When an ultrathin sheet of rhombohedral GeSbTe3 (R3m, no. 160) (3 layers thick) is calculated with HSE06 hybrid DFT, the theoretical bandgap is 0.00 eV. We ran HSE06 hybrid DFT on the (110) surface of BeGeSb2 (I-42d) (10.3 Å film) and found that its theoretical bandgap is 0.47 eV. We ran HSE06 hybrid DFT on tetragonal K2MgSnS4 (I-42m, no. 121) and found that its theoretical bandgap is 3.68 eV. We ran HISS on an ultrathin sheet of triclinic ZrS2I2 (P-1, no. 2) (3 layers thick) and found that its theoretical bandgap is 2.57 eV. When rhombohedral ZrPd4Al3 (R-3m, no. 166) is calculated with HSE06 hybrid DFT, the theoretical bandgap is 0.00 eV. We ran GGA-PBEsol on a slab model of the (100) surface of RhPt5 (around 10 angstroms thick, outermost platinum swapped out for iridium) and found that its theoretical bandgap is 0.00 eV. When monoclinic Cr2Pd3Pt5 (Pm, no. 6) is calculated with HSE06 hybrid DFT (remark: not the ground state; doubtful: the cell isn't fully relaxed), the theoretical bandgap is 0.00 eV. We ran GGA-PBEsol on the (11-20) surface of InGa3N2Sb2 (R3m) (5.7 Å film) and found that its theoretical bandgap is 0.00 eV.